Calculated properties

With r2SCAN meta-GGA, we obtain for GdPdIn [P-62m] a density of 9.43 g/cm³, an energy above competing phases of -51 meV/atom, a cohesive energy of 4.37 eV/atom and a states at Fermi level of 0.56 per eV per atom.